First-principles data

At the r2SCAN meta-GGA level, orthorhombic LaNO$_{2}$Zr [Pmma] shows a crystallographic density D$_{x}$ of 6.349 g/cm³, a mean NN distance of 2.157 Å, a cell parameter a of 5.995 Å, a lattice parameter b of 3.989 Å, a length of lattice vector c of 6.041 Å and a mean bond length between the Zr site and its 6 nearest neighbours of 2.106 Å. According to r2SCAN meta-GGA, Cd5ZnO6 [P2/m] has a crystallographic density D$_{x}$ of 7.934 g/cm³, a mean NN distance of 2.285 Å, a cell parameter a of 5.704 Å, a lattice parameter b of 3.289 Å, a length of lattice vector c of 8.072 Å and a conventional unit cell angle β of 90.14 deg. According to r2SCAN meta-GGA, pentlandite nonacobalt octasulfide (+1% biaxial strain in the (001) plane) has a crystallographic density D$_{x}$ of 5.626 g/cm³, a mean NN distance of 2.134 Å, a distance from sulfur to the closest atom in its first coordination shell of 2.090 Å, a longest S–neighbour distance in the first coordination sphere of 2.358 Å and a strain component in the direction normal to (001) of -0.704 %. Experimentally, unstrained Co9S8 (pentlandite, Fm-3m) has a density of 5.34 g/cm³ (X-ray cell). According to DFT (PBE), hexagonal ordered Si$_{0.5}$Ge$_{0.5}$ [P6$_{3}$/mmc] has a crystallographic density D$_{x}$ of 4.558 g/cm³, a mean NN distance of 2.640 Å, a cell parameter a of 3.812 Å, a length of lattice vector c of 5.833 Å and a minimum Si–neighbor distance d$_{min}$ of 2.640 Å. At the DFT (PBE) level, tetragonal AlAs$_{4}$GaSc$_{2}$ [P4/mmm] shows a crystallographic density D$_{x}$ of 4.950 g/cm³, a mean NN distance of 2.689 Å, a cell parameter a of 3.814 Å, a length of lattice vector c of 11.21 Å and a mean bond length between the As site and its 6 nearest neighbours of 2.733 Å. According to rev-vdW-DF2, tetragonal CdGe$_{2}$O$_{4}$Sn [P4mm] has a crystallographic density D$_{x}$ of 6.028 g/cm³, a mean NN distance of 2.104 Å, a cell parameter a of 3.260 Å, a length of lattice vector c of 11.41 Å and a mean bond length between the Sn site and its 6 nearest neighbours of 2.490 Å. At the DFT (PBEsol) level, tetragonal Al$_{2}$CHfN$_{2}$ [I4/mmm] shows a crystallographic density D$_{x}$ of 7.506 g/cm³, a mean NN distance of 1.992 Å, a cell parameter a of 3.117 Å, a length of lattice vector c of 12.41 Å and a mean bond length between the Al site and its 6 nearest neighbours of 2.141 Å. At the DFT (PBEsol) level, orthorhombic CSiSnTi [Pmn2$_{1}$] shows a crystallographic density D$_{x}$ of 5.655 g/cm³, a mean NN distance of 2.177 Å, a cell parameter a of 3.159 Å, a lattice parameter b of 9.096 Å, a length of lattice vector c of 4.224 Å and a mean radius of the first coordination shell around the titanium site of 2.763 Å.